DFT results

## MgCuGe (magnesium copper germanide) (P4/nmm, no. 129)
r²SCAN results
shear modulus: 41 GPa
Young's modulus: 105 GPa

## (110)-oriented Li<sub>4</sub>Pr<sub>2</sub>BeSiO<sub>8</sub> surface (P-42m, no. 111)
r²SCAN results
surface energy: 1.1 J/m2

## intermetallic Ni<sub>24</sub>Ir<sub>5</sub> (I-43m, no. 217)
r²SCAN results
calculated band gap: 0.0 eV

## Ba2AgAsSe (P63/mmc)
r²SCAN+rVV10 results
density: 5.80 g/cm³
energy above competing phases: 3 meV/atom
cohesive energy: 4.20 eV/atom

## (0001)-oriented Ba<sub>24</sub>Ir(BO<sub>3</sub>)<sub>8</sub>P<sub>7</sub> surface (P3m1, no. 156)
r²SCAN results
remark: may be polar
surface energy: 0.6 J/m2

## intermetallic CoIr<sub>3</sub>Ga<sub>4</sub> (Im-3m, no. 229)
r²SCAN results
remark: the magnetic order is undecided
magnetic moment: 0.1 μB/atom

## BaAu2Sb2 (P21/m)
r²SCAN+rVV10 results
formation energy: -0.7 eV/atom

## K<sub>2</sub>CaSnF<sub>6</sub> (potassium calcium tin fluoride) (Pc, no. 7)
r²SCAN+rVV10 results
magnetic moment: 0.0 μB/atom

## Zn2Ni(BF4)2F6 (P-3)
r²SCAN+rVV10 results
calculated band gap: 2.0 eV

## As<sub>2</sub>SeS<sub>2</sub> (C2/m, no. 12)
r²SCAN+rVV10 results
volume: 23 Å³/atom

## VGeSi (P4/nmm, no. 129)
r²SCAN results
density: 5.78 g/cm³
energy above competing phases: 144 meV/atom
cohesive energy: 4.62 eV/atom
states at Fermi level: 0.45 per eV per atom

## Ba3Ca2CuV3O13 (P63/m)
r²SCAN results
volume: 16 Å³/atom

## Zn<sub>2</sub>Ga<sub>2</sub>S<sub>5</sub> (zinc gallium sulfide) (C2, no. 5)
HSE06 results
calculated least direct gap: 3.34 eV

## YGa<sub>3</sub>Te<sub>6</sub> (yttrium gallium telluride) (P-31c, no. 163)
r²SCAN+rVV10 results
formation energy: -0.7 eV/atom

## (110)-oriented intermetallic WMo<sub>2</sub>Ni<sub>3</sub>Pd<sub>3</sub> surface (Pmmn, no. 59), non-spin-polarized
r²SCAN results
work function: 5.0 eV

## MnFeSi<sub>2</sub> (manganese iron silicide) (P2<sub>1</sub>, no. 4), (100)-oriented surface
r²SCAN results
work function: 4.5 eV

## CuCdGaS3 (Cm)
r²SCAN results
binding energy of a hydrogen-like donor: 19.4 meV
orbital radius of a hydrogen-like donor: 36.0 Å
static permittivity that screens a point charge: 10.3

## BaMg<sub>16</sub>Zn<sub>15</sub>Te<sub>32</sub> (barium magnesium zinc telluride) (P-42m, no. 111)
HSEsol results
density: 4.64 g/cm³
energy above competing phases: 42 meV/atom

## K<sub>2</sub>PtTe<sub>2</sub> (potassium platinum telluride) (Immm, no. 71)
a fit to the RPA's screening (on r²SCAN's bands) results
inverse range of the screening: 1.14 Å⁻¹

## Tl<sub>3</sub>NbS<sub>4</sub> (thallium niobium sulfide) (Pnma, no. 62)
r²SCAN+rVV10 results
density: 6.03 g/cm³
energy above competing phases: 10 meV/atom
cohesive energy: 4.03 eV/atom

## ZrCoSi (zirconium cobalt silicide) (Pnma, no. 62), (101)-oriented surface
RPBE results
adsorption energy of N by RPBE: -1.35 eV

## Nb<sub>3</sub>N<sub>5</sub> (niobium nitride) (Cmcm, no. 63)
r²SCAN, quasi-harmonic to first order results
mean linear thermal expansion at 300 K by r2SCAN: 5.3 10⁻⁶/K
mean linear thermal expansion from 300 to 1000 K by r2SCAN: 6.4 10⁻⁶/K
mean Grüneisen parameter at 300 K by r2SCAN: 1.54
thermal pressure coefficient at 300 K by r2SCAN: 3.61 MPa/K

## La<sub>3</sub>Ge<sub>5</sub> (lanthanum germanide) (P-62c, no. 190)
r²SCAN results
lowest plasma frequency of any direction: 1.23 eV
highest plasma frequency of any direction: 2.92 eV
plasma frequency along a: 2.92 eV
plasma frequency along b: 2.92 eV
plasma frequency along c: 1.23 eV
root-mean-square Fermi velocity: 4.95 10⁵ m/s

## La<sub>2</sub>CrO<sub>6</sub> (lanthanum chromium oxide) (C2/c, no. 15), (310)-oriented surface, on: anion
r²SCAN results
adsorption energy of H on an anion: -1.15 eV

## CdIn<sub>3</sub>GeN<sub>5</sub> (P2<sub>1</sub>, no. 4)
HSE06 results
calculated band gap: 1.2 eV

## W3P (I-42m)
r²SCAN results
elongation of the equilibrium shape: 1.29
flatness of the equilibrium shape: 1
share of the equilibrium shape on its main form of face: 62 %
mean surface energy of the equilibrium shape: 2.05 J/m²
formation energy of a 5 nm particle: 0.144 eV per atom
sphericity of the equilibrium shape: 0.88

## Mg<sub>6</sub>Ni<sub>13</sub>Rh<sub>3</sub>Si<sub>7</sub> (magnesium nickel rhodium silicide) (R3m, no. 160), (20-25)-oriented surface, non-spin-polarized
r²SCAN results
surface energy: 1.9 J/m2

## Ba<sub>2</sub>La<sub>2</sub>Sb<sub>3</sub> (barium lanthanum antimonide) (I-4, no. 82)
r²SCAN results
density: 5.91 g/cm³
energy above competing phases: 62 meV/atom
cohesive energy: 4.11 eV/atom
states at Fermi level: 0.81 per eV per atom

## ordered TiGe<sub>0.5</sub>Si<sub>1.5</sub> (Pmmn, no. 59), neutral V<sub>Ti</sub> center
r²SCAN results
change of the net moment by a vacancy: 0.00 μB

## CuZn10Ga3Al4V6N24 (P1)
r²SCAN results
formation energy: -0.8 eV/atom

## MgSb<sub>2</sub>Te<sub>4</sub> (Fd-3m, no. 227)
r²SCAN+rVV10 results
magnetic moment: 0.0 μB/atom

## intermetallic MnCo<sub>2</sub>Sn<sub>3</sub> (Cmmm, no. 65)
r²SCAN results
shear modulus: 60 GPa
Young's modulus: 149 GPa